| formula | symmetry | system | functional | remark | result |
|---|---|---|---|---|---|
| CsRbCaH4 | Cmcm | - | WC | doubtful: it includes the strain energy of another functional's geometry | E_f -0.36 eV/atom |
| ordered Ge0.9375Si0.0625 | Fmm2, #42 | Vac_Ge^0 (site 2 of 5), supercell of 32 atoms | PBEsol | - | theoretical HOMO-LUMO gap 0.000 eV |
| Ti8RuIr15Al8 | I-4m2, #119 | - | HSE06 | - | near-Fermi-level density of states (DOS, window half-width ≈ 0.4 eV) 0.178 states/eV per atom |
| rhombohedral LaCuO3 | - | F_O, 1 in every 24 substituted | PBEsol+DMFT | - | maximum long-time d-shell magnetic moment in the paramagnetic phase 0.160 Bohr magnetons; largest unscreened (instantaneous) d-shell local moment 0.951 Bohr magnetons |
| CaAu2GaAl | I-4m2, #119 | - | AM05 | - | near-Fermi-level density of states (DOS, window half-width ≈ 0.2 eV) 0.458 states/eV per atom |
| Ba4Au5Ge3 | Cm, #8 | - | WC | - | near-Fermi-level density of states (DOS, window half-width ≈ 0.4 eV) 0.394 states/eV per atom |
| V3Mo8 (100) | C2/m, #12 | film thickness 4.7 Å | r2SCAN | - | work function 4.22 eV |
| Ca3Ni7Ge2 | R-3m, #166 | - | optB86b-vdW | - | near-Fermi-level density of states (DOS, window half-width ≈ 0.4 eV) 0.603 states/eV per atom |
| Ti2RhC | R-3m | B substituting for C, 1 in 7 | vdW-DF3-opt2 | - | near-Fermi-level density of states (DOS, window half-width ≈ 0.4 eV) 0.701 states/eV per atom |
| RbLiTeCl6 | P312, #149 | - | PET-OMat-S (machine-learned potential) | - | compression modulus 12 GPa |
| Ta2NbRu2Cu (110) | P4mm, #99 | film thickness 8.5 Å | r2SCAN+SOC | - | work function 4.43 eV |
| InGa6P3NSb3 | Cm, #8 | - | r2SCAN | - | ρ 5.260 g/cc; nearest-neighbor distance averaged over all atoms 2.334 Å; a-axis lattice constant 13.39 Å; lattice constant b 3.986 Å; c-axis length 11.95 Å; conventional unit-cell parameter β 95.29 deg |
| InGa2PAs2 | P3m1, #156 | Vac_In^0 (site 1 of 2), supercell of 36 atoms | PBEsol | doubtful | total spin moment per cell 0.311 Bohr magnetons; largest on-site spin moment 0.041 Bohr magnetons |
| L10 VIr | - | Cd_Ir, 1 in every 16 substituted | HSE06 | - | energy of substitution 1.33 eV |
| TiVN | P3m1 | (11-20) surface, 8.7 Å film | optB86b-vdW | - | work function 3.54 eV |
| iron diantimonide (010) | Pnnm, #58 | film thickness 9.7 Å | MACE-MPA-0 (machine-learned potential) | - | surface formation energy 0.88 J m⁻² |
| SnPtS2Te2 | P3m1, #156 | As_S (site 1 of 2), 1 in every 8 substituted | vdW-DF | - | near-Fermi-level density of states (DOS, window half-width ≈ 0.4 eV) 0.241 states/eV per atom |
| CdZn2S2Te | P3m1 | (11-20) surface, 10.2 Å film | HSE06 | - | valence band maximum below the vacuum level 5.86 eV |
| Na2TaBiO6 | R3, #146 | Mo_Ta, dopant: Mo, 25% | r2SCAN | - | a-axis lattice constant 5.581 Å; c-axis length 13.87 Å; ⟨d⟩ from the doped site to its 6 NNs 1.922 Å; change in cell volume per atom 0.759 % |
| diantimony tritelluride | - | Pb_Sb in a sheet, dopant: Pb, 25% | optB86b-vdW | - | theoretical largest Eg near the Fermi energy 0.763 eV; theoretical HOMO-LUMO gap 0.000 eV |
| Nb5Mo | P4/mmm, #123 | - | r2SCAN+SOC | - | near-Fermi-level density of states (DOS, window half-width ≈ 0.2 eV) 1.137 states/eV per atom |
| WMn2 | P63/mmc, #194 | - | r2SCAN | - | a-axis lattice constant 4.675 Å; c-axis length 7.690 Å |
| sodium carbodiimide (100) | C2/m, #12 | film thickness 7.1 Å | PBEsol | - | surface formation energy 0.61 J m⁻² |
| MnPd2Pt2Zn3 | Pmmm, #47 | - | r2SCAN | - | near-Fermi-level density of states (DOS, window half-width ≈ 0.4 eV) 0.228 states/eV per atom; spin polarisation in the vicinity of the Fermi level -10.18 %; polycrystalline shear modulus in the Voigt-Reuss-Hill approximation 66.69 GPa; Young's modulus E in the Hill approximation 177.3 GPa; largest on-site spin moment 4.227 Bohr magnetons; excess enthalpy over a mechanical mixture of Pmmm MnPd4Zn3 and Pmmm MnPt4Zn3 -4.632 meV per atom |